ωB97M-V/SMD//B3LYP-D4 predicts that Si–H oxidation in SiH(SiH3)2–H (Si cluster model) by H2O2(aq) (1 further explicit water, etchant at 1 mol/L, an alternative to the lowest path found, one-step oxidation) (remark: this method missed its lab check) has an activation free energy at 25 °C (largest rise from the reactants or any earlier minimum) of 157.6 kJ mol⁻¹. LC-ωPBE-D3(BJ)/SMD//B3LYP-D4 gives the aqueous reaction of HCl with GeF3-NH2 (a model cluster for the oxidised surface of germanium nitride) that breaks the Ge–N bond (associative mechanism, not the lowest pathway located, 3 additional explicit waters, preformed etchant complex at 1 mol/L) (remark: this method missed its lab check) an activation free energy at 25 °C (largest rise from the reactants or any earlier minimum) of 87.7 kJ mol⁻¹. ωB97M-V/C-PCM//B3LYP-D4 gives the aqueous oxidation of the Ge-Ge bond of Ge(OGeH3)2(GeH3)-GeH3 (a cluster model of germanium under its native oxide) by peracetic acid (3 further explicit waters, etchant at 1 mol/L, multistep oxidation) (remark: this method missed its lab check; probably too high, as this functional overestimates saddles with a long O-O bond; ωB97M-V's barriers for Ge and SiGe are far above those from measured etch rates) an activation free energy at 25 °C (largest rise from the reactants or any earlier minimum) of 98.8 kJ mol⁻¹ and a log10 of the Eyring rate constant per bond (s⁻¹) at 25 °C and 1 M etchant of -4.5. r2SCAN-D4/SMD//B3LYP-D4 predicts that the aqueous reaction of H3PO4 with TaO(OH)2-NHTaO(OH)2 (a model cluster for the oxidised surface of tantalum nitride) that breaks the Ta–N bond (3 addl. explicit H2O, 1 M etchant, alt. path (not lowest found), ligand association at the metal first) (remark: this method missed its lab check; the metal has fewer neighbors than in many solids, so may react far more easily than its film; the metal may hold too few waters; ωB97M-V's barriers on metals are below measured ones; forms with a further bridge, which can be much lower, were left out) has an activation free energy at 25 °C (largest rise from the reactants or any earlier minimum) of 52.5 kJ mol⁻¹. ωB97M-V/C-PCM//B3LYP-D4 gives the aqueous cleavage of the Si-C bond of Si(OH)-CH2 at a corner of the cage Si4(CH2)6, whose other corners bear H (a cluster model of SiC) by water (3 further explicit waters, in pure water, a second alternative to the lowest path found, direct path with no adduct) (remark: this method missed its lab check) an activation free energy at 25 °C (largest rise from the reactants or any earlier minimum) of 228.6 kJ mol⁻¹. r2SCAN-D4/SMD//B3LYP-D4 gives the aqueous cleavage of the Si-O bond of Si(OH)2-O in the ring Si(OH)2O(SiH2O)3 (a cluster model of SiO2) by HO2⁻ (keeping its O-O bond) (microsolvated by 3 extra waters, 1 mol/L etchant, associative route) (remark: this method missed its lab check) an activation free energy at 25 °C (largest rise from the reactants or any earlier minimum) of 58.9 kJ mol⁻¹ and a log10 of the Eyring rate constant per bond (s⁻¹) at 25 °C and 1 M etchant of 2.5. DLPNO-CCSD(T)/CBS//B3LYP-D4 plus ωB97M-V/SMD solvation predicts that the aqueous cleavage of the Si-N bond of SiF3-NHSiH3 (a cluster model of silicon nitride) by acid hydrolysis with H3O⁺ (no further explicit waters, etchant at 1 mol/L, associative path) (remark: this method missed its lab check; with so few waters the barrier may be far off; ωB97M-V's Si-N barriers are far below those from measured etch rates) has an activation free energy at 25 °C (largest rise from the reactants or any earlier minimum) of 91.4 kJ mol⁻¹ and a log10 of the Eyring rate constant per bond (s⁻¹) at 25 °C and 1 M etchant of -3.2. PBE0-D3(BJ)/SMD//B3LYP-D4 gives cleavage of Ge–O in Ge(GeH3)2(OH)–OGeH3 by HF (aq.), native Ge oxide cluster model (microsolvated by 3 extra waters, 1 mol/L etchant, associative route) (remark: this method missed its lab check) an activation free energy at 25 °C (largest rise from the reactants or any earlier minimum) of 53.1 kJ mol⁻¹ and a log10 of the Eyring rate constant per bond (s⁻¹) at 25 °C and 1 M etchant of 3.5. LC-ωPBE-D3(BJ)/SMD//B3LYP-D4 predicts that aqueous-phase Si–Br bond breaking by F⁻ attack on a Si(SiH3)3–Br cluster representing silicon after halogen etching (microsolvated by 3 extra waters, 1 mol/L etchant, associative route) (remark: this method missed its lab check; rough, as its top isn't a saddle) has an activation free energy at 25 °C (largest rise from the reactants or any earlier minimum) of 38.6 kJ mol⁻¹ and a log10 of the Eyring rate constant per bond (s⁻¹) at 25 °C and 1 M etchant of 6.0. LC-ωPBE-D3(BJ)/SMD//B3LYP-D4 gives water attack on the SiN_x model cluster Si(OH)3-NHSiH3 in the aqueous phase with rupture of the Si–N bond (associative path, 1 extra explicit water, pure water) (remark: this method missed its lab check; ωB97M-V's Si-N barriers are far below those from measured etch rates) an activation free energy at 25 °C (largest rise from the reactants or any earlier minimum) of 95.8 kJ mol⁻¹ and a log10 of the per-bond transition state theory rate in s⁻¹ at 25 °C in pure H2O of -4.0. r2SCAN-D4/SMD//B3LYP-D4 gives the scission of the germanium–oxygen bond in Ge(OH)3-OSiH3 (a molecular model for the oxide of SiGe) by HF in water (microsolvated by 4 extra waters, 1 mol/L etchant, associative route) (remark: this method missed its lab check) an activation free energy at 25 °C (largest rise from the reactants or any earlier minimum) of 30.4 kJ mol⁻¹ and a log10 of the Eyring rate constant per bond (s⁻¹) at 25 °C and 1 M etchant of 7.5. ωB97M-V/C-PCM//B3LYP-D4 gives the oxidation of the Ge–Si bond in GeH(SiH3)2-SiH3 (a cluster model of SiGe) by aqueous H2O2 in the presence of HF (microsolvated by 3 additional waters, 1 M etchant with its components preassociated, oxidation via a stepwise route) (remark: this method missed its lab check; ωB97M-V's barriers for Ge and SiGe are far above those from measured etch rates) an activation free energy at 25 °C (largest rise from the reactants or any earlier minimum) of 135.8 kJ mol⁻¹ and a common logarithm of the transition-state theory (TST) rate per bond per second with 1 molar pre-associated etchant at 25 °C of -11.0. ωB97M-V/SMD//B3LYP-D4 predicts that the reaction SiF3-OHf(OH)3 + H3PO4 (aqueous Si–O cleavage, Hf silicate cluster model) (microsolvated by 3 extra waters, 1 mol/L etchant, associative route) (remark: this method missed its lab check; the metal has fewer neighbors than in many solids, so may react far more easily than its film; the metal may hold too few waters; forms with a further bridge, which can be much lower, were left out) has an activation free energy at 25 °C (largest rise from the reactants or any earlier minimum) of 54.3 kJ mol⁻¹ and a log10 of the Eyring rate constant per bond (s⁻¹) at 25 °C and 1 M etchant of 3.3. r2SCAN-D4/SMD//B3LYP-D4 predicts that the wet-etch step in which HF in water breaks the Ti-O bond of the TiO2 cluster model Ti(OH)3-OTi(OH)3 (no further explicit waters, etchant at 1 mol/L, an alternative to the lowest path found, a path on which the metal first binds the new group) (remark: this method missed its lab check; the metal has fewer neighbors than in many solids, so may react far more easily than its film; the metal may hold too few waters; ωB97M-V's barriers on metals are below measured ones; forms with a further bridge, which can be much lower, were left out) has an activation free energy at 25 °C (largest rise from the reactants or any earlier minimum) of 72.1 kJ mol⁻¹. ωB97M-V/C-PCM//B3LYP-D4 gives the aqueous cleavage of the Si-N bond of SiF3-NHSiH3 (a cluster model of silicon nitride) by OH⁻ (6 further explicit waters, etchant at 1 mol/L, a second alternative to the lowest path found, associative path) (remark: this method missed its lab check; ωB97M-V's Si-N barriers are far below those from measured etch rates) an activation free energy at 25 °C (largest rise from the reactants or any earlier minimum) of 74.2 kJ mol⁻¹. r2SCAN-D4/SMD//B3LYP-D4 gives the cleavage of the Hf-O bond in Hf(OSiH3)2(OH)-OSiH3 (a model cluster for Hf silicate) by aqueous HF (3 additional explicit water molecules, 1 M etchant, pathway in which the metal first binds the incoming group) (remark: this method missed its lab check; the metal has fewer neighbors than in many solids, so may react far more easily than its film; the metal may hold too few waters; ωB97M-V's barriers on metals are below measured ones; forms with a further bridge, which can be much lower, were left out) an activation free energy at 25 °C (largest rise from the reactants or any earlier minimum) of 59.9 kJ mol⁻¹ and a log10 of the Eyring rate constant per bond (s⁻¹) at 25 °C and 1 M etchant of 2.3. ωB97M-V/SMD//B3LYP-D4 gives the aqueous cleavage of the Si-H bond of Si(SiH3)3-H (a cluster model of silicon) by F⁻ (6 further explicit waters, etchant at 1 mol/L, associative path) (remark: this method missed its lab check) an activation free energy at 25 °C (largest rise from the reactants or any earlier minimum) of 117.4 kJ mol⁻¹, a log10 of the Eyring rate constant per bond (s⁻¹) at 25 °C and 1 M etchant of -7.8 and a log k2 (Eyring, per bond, k2 in M⁻¹ s⁻¹, 25 °C, infinite dilution) of -7.8. PBE0-D3(BJ)/SMD//B3LYP-D4 gives the reaction of the SiGe model cluster GeH(SiH3)2-SiH3 with HF2⁻ and NH4⁺ in water that breaks the Ge–Si bond (with 3 extra waters treated explicitly, 1 mol L⁻¹ preassembled etchant, direct pathway involving no adduct) (remark: this method missed its lab check; ωB97M-V's barriers for Ge and SiGe are far above those from measured etch rates) an activation free energy at 25 °C (largest rise from the reactants or any earlier minimum) of 180.0 kJ mol⁻¹ and a common logarithm of the transition-state theory (TST) rate per bond per second with 1 molar pre-associated etchant at 25 °C of -18.7. r2SCAN-D4/SMD//B3LYP-D4 predicts that the Si–O bond-breaking reaction in H3PO4-assisted aqueous hydrolysis of a low-k organosilicate, modeled by the Si(CH3)3-OH cluster (microsolvated by 3 extra waters, 1 mol/L etchant, associative route) (remark: this method missed its lab check) has an activation free energy at 25 °C (largest rise from the reactants or any earlier minimum) of 78.6 kJ mol⁻¹ and a log10 of the Eyring rate constant per bond (s⁻¹) at 25 °C and 1 M etchant of -1.0. LC-ωPBE-D3(BJ)/SMD//B3LYP-D4 gives the OH⁻-mediated aqueous cleavage, with N(CH3)4⁺, of the Si-Si bond of SiF2-Si on a cage edge, in a ten-atom silicon cluster model capped with H mimicking a (100) face (associative mechanism, not the lowest pathway located, 3 additional explicit waters, preformed etchant complex at 1 mol/L) (remark: this method missed its lab check; rough, as a constrained structure stands in for a saddle) an activation free energy at 25 °C (largest rise from the reactants or any earlier minimum) of 46.5 kJ mol⁻¹. r2SCAN-D4/SMD//B3LYP-D4 gives the aqueous SiF3-OSi(OH)3 + OH⁻ reaction (Si–O cleavage, SiO2 cluster model) (1 further explicit water, [etchant] = 1 M, associative path, not the lowest found) (remark: this method missed its lab check; with so few waters the barrier may be far off) an activation free energy at 25 °C (largest rise from the reactants or any earlier minimum) of 81.6 kJ mol⁻¹. r2SCAN-D4/SMD//B3LYP-D4 gives the aqueous cleavage of the Si-O bond of Si(OSiH3)(CH3)2-OSiH3 (a cluster model of a low-k organosilicate) by H3PO4 with H3O⁺ (3 further explicit waters, etchant at 1 mol/L, its parts already together, associative path) (remark: this method missed its lab check) an activation free energy at 25 °C (largest rise from the reactants or any earlier minimum) of 87.2 kJ mol⁻¹ and a common logarithm of the transition-state theory (TST) rate per bond per second with 1 molar pre-associated etchant at 25 °C of -2.5. ωB97M-V/SMD//B3LYP-D4 predicts that the aqueous oxidation of the Si-Si bond of Si(SiH3)2F-SiH3 (a cluster model of silicon) by ClO⁻ (3 further explicit waters, etchant at 1 mol/L, an alternative to the lowest path found, multistep oxidation) (remark: this method missed its lab check; rough, as a constrained structure stands in for a saddle; only the oxidant's O transfer was searched, and its Cl transfer may be much faster) has an activation free energy at 25 °C (largest rise from the reactants or any earlier minimum) of 44.6 kJ mol⁻¹. PBE0-D3(BJ)/SMD//B3LYP-D4 gives the aqueous cleavage of the Si-O bond of Si(OSi(OH)3)F2-OSi(OH)3 (a cluster model of SiO2) by HF2⁻ (3 additional explicit waters, etchant concentration 1 mol/L, associative mechanism, alternative to the lowest-energy path located) (remark: this method missed its lab check; rough, as a constrained structure stands in for a saddle) an activation free energy at 25 °C (largest rise from the reactants or any earlier minimum) of 31.7 kJ mol⁻¹. LC-ωPBE-D3(BJ)/SMD//B3LYP-D4 gives the wet-etch step in which H3PO4 in water breaks the Si-O bond of the SiO2 cluster model SiF3-OSi(OH)3 (microsolvated by 2 extra waters, 1 mol/L etchant, associative route) (remark: this method missed its lab check; a lower path may exist) an activation free energy at 25 °C (largest rise from the reactants or any earlier minimum) of 45.9 kJ mol⁻¹ and a log10 of the Eyring rate constant per bond (s⁻¹) at 25 °C and 1 M etchant of 4.8. ωB97M-V/C-PCM//B3LYP-D4 gives the aqueous Ge(OH)-OGeOH + OH⁻ reaction (Ge–O cleavage, GeO cluster model) (3 additional explicit waters, etchant concentration 1 mol/L, associative mechanism, alternative to the lowest-energy path located) (remark: this method missed its lab check; rough, as a constrained structure stands in for a saddle) an activation free energy at 25 °C (largest rise from the reactants or any earlier minimum) of 81.5 kJ mol⁻¹. DLPNO-CCSD(T)/CBS//B3LYP-D4 plus ωB97M-V/SMD solvation gives the aqueous oxidation of the Si-H bond in SiH3-H by H2O2 with HCl (3 extra explicit H2O, preassociated etchant at 1 mol/L, concerted oxidation) (remark: this method missed its lab check; another saddle is lower in this method) an activation free energy at 25 °C (largest rise from the reactants or any earlier minimum) of 145.8 kJ mol⁻¹ and a common logarithm of the transition-state theory (TST) rate per bond per second with 1 molar pre-associated etchant at 25 °C of -12.8. LC-ωPBE-D3(BJ)/SMD//B3LYP-D4 predicts that neutral hydrolysis of the Ta–N bond of TaO(OH)2-NHTaO(OH)2 (a model cluster for the oxidized tantalum nitride surface) in water (hydrolysis in pure water, 3 additional explicit water molecules) (remark: this method missed its lab check; the metal has fewer neighbors than in many solids, so may react far more easily than its film; the metal may hold too few waters; ωB97M-V's barriers on metals are below measured ones; forms with a further bridge, which can be much lower, were left out) has an activation free energy at 25 °C (largest rise from the reactants or any earlier minimum) of 48.5 kJ mol⁻¹ and a log10 of the per-bond transition state theory rate in s⁻¹ at 25 °C in pure H2O of 4.3. r2SCAN-D4/SMD//B3LYP-D4 gives Si–Si bond cleavage in the silicon cluster model SiF3-SiH3 by OH⁻ in the presence of N(CH3)4⁺ in aqueous solution (associative mechanism, not the lowest pathway located, 3 additional explicit waters, preformed etchant complex at 1 mol/L) (remark: this method missed its lab check; rough, as a constrained structure stands in for a saddle) an activation free energy at 25 °C (largest rise from the reactants or any earlier minimum) of 72.2 kJ mol⁻¹. r2SCAN-D4/SMD//B3LYP-D4 gives the aqueous cleavage of the Si-O bond of Si(OH)3-OAl(OH)3⁻ (a cluster model of a silicate of Al) by F⁻ (microsolvated by 3 extra waters, 1 mol/L etchant, associative route) (remark: this method missed its lab check; continuum solvation is poor at so high a charge; the metal has fewer neighbors than in many solids, so may react far more easily than its film; the metal may hold too few waters; forms with a further bridge, which can be much lower, were left out) an activation free energy at 25 °C (largest rise from the reactants or any earlier minimum) of 80.0 kJ mol⁻¹ and a log10 of the Eyring rate constant per bond (s⁻¹) at 25 °C and 1 M etchant of -1.2. r2SCAN-D4/SMD//B3LYP-D4 gives Ge–Ge bond oxidation in GeH2(GeH3)-GeH3 (a germanium cluster model) by H2O2 in aqueous solution (c(etchant) = 1 mol dm⁻³, one-step oxidation, no extra explicit water molecules) (remark: this method missed its lab check; a closed shell was kept, though an open one is lower; B3LYP-D4 and ωB97M-V disagree, so the saddle may be misplaced; ωB97M-V's barriers for Ge and SiGe are far above those from measured etch rates) an activation free energy at 25 °C (largest rise from the reactants or any earlier minimum) of 114.3 kJ mol⁻¹ and a log10 of the Eyring rate constant per bond (s⁻¹) at 25 °C and 1 M etchant of -7.2. ωB97M-V/C-PCM//B3LYP-D4 gives the aqueous reaction in which the HO2⁻ anion oxidizes the silicon–germanium bond of the SiGe model cluster SiH2(GeH3)-GeH3 (without extra explicit H₂O, c(etchant) = 1 mol/L, stepwise oxidation route) (remark: this method missed its lab check; another path, with a much lower barrier, may be taken instead; with so few waters the barrier may be far off; ωB97M-V's barriers for Ge and SiGe are far above those from measured etch rates) an activation free energy at 25 °C (largest rise from the reactants or any earlier minimum) of 34.0 kJ mol⁻¹ and a log10 of the Eyring rate constant per bond (s⁻¹) at 25 °C and 1 M etchant of 6.8.